HSE06, intrinsic part, bands filled at 300 K run on half-Heusler ScPtSb [F-43m] finished: HSE06 SHC = 5 ħ/e S/cm, HSE06 spin Hall conductivity with spin polarization parallel to the spin current = 0 ħ/e S/cm
r2SCAN run on InPr3O(111) surface [No. 221] finished: specific surface energy = 1.1 J/m2
r2SCAN run on Hf6AlN3 [No. 11] finished: calculated E_g = 0.0 eV
r²SCAN+rVV10 run on CdMg3Se4 [No. 215] finished: ionisation energy of a hydrogen-like donor = 54.9 meV, hydrogenic donor radius = 18.1 angstrom, effective static dielectric constant seen by a point charge = 7.3
r2SCAN run on IrGaO4 [No. 65] finished: maximum local moment m_max = 0.70 μ_B, μ_0M = 0.00 T, spin polarization ratio at the Fermi energy (absolute value) = 0.00 %, lowest energy among non-FM spin configurations, referenced to FM = -68 meV per magnetic atom
a learned potential, on slabs that it relaxed and DFT didn't run on K2Mn2C12O12·2H2O [P21/c] finished: ⟨γ⟩_Wulff (MLIP-relaxed slabs, not DFT-relaxed) = 0.49 J/m2, relative area of the predominant {hkl} family on the equilibrium crystal shape (ECS), from MLIP-optimized slabs without DFT reoptimization = 39 %, equilibrium crystal shape (ECS) flatness (slabs relaxed by ML potential, not DFT) = 1.16, Wulff shape elongation (MLIP-relaxed slabs, no DFT relaxation) = 1.48, ECS sphericity from MLFF-relaxed slabs without DFT relaxation = 0.88
r²SCAN+rVV10 run on NaCl-type tin(II) selenide(311) surface finished: vacuum work function = 4.0 eV [experiment: SnSe (Pnma): work function = 3.9 eV]
PBEsol run on Al3VSc2 [No. 166] finished: calculated E_g = 0.0 eV